Computed values

O_i point defect near the interface of a-Hf₀.₅Zr₀.₅O₂ on a-SiO₂, 5.8 Å inside a-Hf₀.₅Zr₀.₅O₂ from interface 2, coordinated by 2 O (q = +2) or by 1 Hf and 2 Zr (q = -2) | TASK (remark: one site in one model; shallow levels aren't counted; the defect moves or rebonds away from this site; its depth differs with its charge) | stable charge with the Fermi level at the VBM of amorphous Hf0.5Zr0.5O2 2 e | stable charge with the Fermi level at the CBM of amorphous Hf0.5Zr0.5O2 -2 e